DFT results

rhombohedral BiSbTe₃ [R3m], ultrathin sheet, number of layers: 1; DFT (LDA); cleaving energy 0.37 J m⁻²
orthorhombic cerium tritelluride [Cmcm], ultrathin sheet, 2L; PBE+D3(BJ); cleaving energy 0.55 J m⁻²
monoclinic molybdenum rhenium sulfide (MoReS₄) [Cc], ultrathin sheet, 2L; r²SCAN+D3(BJ); cleaving energy 0.49 J m⁻²
Nb2W3S5Se5 [Cm], sheet, 2 layers; DFT-r2SCAN (remark: doubtful: it includes the strain energy of another functional's geometry); cleaving energy -0.02 J m⁻²
rhombohedral InGaSeTe [R3m], ultrathin sheet, number of layers: 1; PBE+D3(BJ); cleaving energy 0.33 J m⁻²
monoclinic In₅GaSe₅S [Cm], ultrathin sheet, 2L; PBE+D3(BJ); cleaving energy 0.31 J m⁻²
rhombohedral GeBiSbTe₄ [R3m], ultrathin sheet, number of layers: 1; DFT (LDA); cleaving energy 0.34 J m⁻²
monoclinic antimony tribromide [C2/m], ultrathin sheet, number of layers: 1; PBE+D3(BJ); cleaving energy 0.18 J m⁻²
monoclinic tin platinum sulfide (SnPtS₄) [C2/m], ultrathin sheet, number of layers: 1; PBE+D3(BJ); cleaving energy 0.38 J m⁻²
orthorhombic antimony triselenide [Pnma], ultrathin sheet, number of layers: 1; SevenNet-0+D3(BJ) (machine-learned potential); cleaving energy 0.53 J m⁻²
delta-gallium(II) selenide, ultrathin sheet, 4L; SevenNet-l3i5+D3(BJ) (machine-learned potential); cleaving energy 0.31 J m⁻²
P-gold monobromide, ultrathin sheet, number of layers: 1; PBE+D3(BJ); cleaving energy 0.30 J m⁻²
monoclinic W₂MoS₃Se₃ [Cm], ultrathin sheet, 2L; PET-OMat-S+D3(BJ) (machine-learned potential); cleaving energy 0.55 J m⁻²
monoclinic SnSiS₂Se₂ [Pm], ultrathin sheet, number of layers: 1; PET-OMat-S+D3(BJ) (machine-learned potential); cleaving energy 0.32 J m⁻²
rhombohedral GeBiInTe₄ [R3m], ultrathin sheet, 2L; rev-vdW-DF2; cleaving energy 0.38 J m⁻²
rhombohedral tantalum(IV) sulfide [R3̄m], ultrathin sheet, 3L; LDA (VWN) (remark: doubtful: it includes the strain energy of another functional's geometry); cleaving energy 0.26 J m⁻²
Zr2S2SeTe [Pm], sheet, 1 layer; PBE+D3(BJ); cleaving energy 0.42 J m⁻²
monoclinic Ge₅SiP₆ [Cm], ultrathin sheet, number of layers: 1; PET-OMat-S+D3(BJ) (machine-learned potential); cleaving energy 0.38 J m⁻²
AgAlCl4 [C2/m], sheet, 2 layers; PBE+D3(BJ); cleaving energy 0.22 J m⁻²
rhombohedral PbSiAs₂ [R3m], ultrathin sheet, number of layers: 1; PBE+D3(BJ); cleaving energy 0.26 J m⁻²
NbSeSBr2 [P-1], sheet, 2 layers; PBE+D3(BJ); cleaving energy 0.31 J m⁻²
orthorhombic MoSSe [Pnma], ultrathin sheet, 4L; CHGNet 0.3.0+D3(BJ) (machine-learned potential); cleaving energy 0.52 J m⁻²
triclinic arsenic(III) sulfide [P1̄], ultrathin sheet, number of layers: 1; r²SCAN+D3(BJ) (remark: doubtful: it includes the strain energy of another functional's geometry); cleaving energy 0.28 J m⁻²
W2Se3S [Cm], sheet, 2 layers; MACE-MPA-0+D3(BJ) (machine-learned potential); cleaving energy 0.52 J m⁻²
rhombohedral MoAsF [R3m], ultrathin sheet, 2L; DFT (LDA); cleaving energy 0.17 J m⁻²
hexagonal WSTe [P6₃mc], ultrathin sheet, 3L; PBE+D3(BJ); cleaving energy 0.87 J m⁻²
orthorhombic indium(I) iodide [Cmcm], ultrathin sheet, 2L; rev-vdW-DF2; cleaving energy 0.36 J m⁻²
trigonal SnSSe [P3m1], ultrathin sheet, number of layers: 1; PBE+D3(BJ); cleaving energy 0.34 J m⁻²
hexagonal hafnium disulphide [P6₃/mmc], ultrathin sheet, number of layers: 1; DFT (LDA); cleaving energy 0.19 J m⁻²
monoclinic WMo₂S₄Se₂ [Cm], ultrathin sheet, number of layers: 1; PBE+D3(BJ); cleaving energy 0.54 J m⁻²
trigonal bismuth telluride iodide [P3m1], ultrathin sheet, number of layers: 1; PBE+D3(BJ); cleaving energy 0.30 J m⁻²
rhombohedral CuHFCl [R3m], ultrathin sheet, 3L; PBE+D3(BJ); cleaving energy 0.88 J m⁻²